Computed values

We ran r2SCAN+rVV10 on silver (111) surface, bare before adsorption, with 3.5 × 10¹⁴ F atoms/cm² adsorbed (lateral cell area of 0.86 nm²) (remark: from a provisional projection) and found that its initial-state average ICOHP of the back bonds to Ag left unbroken, for surface Ag that gains 1 added F neighbours is -0.62 eV and its mean ICOHP per intact Ag–Ag back bond in the modified surface, surface Ag carrying 1 added F is -0.58 eV.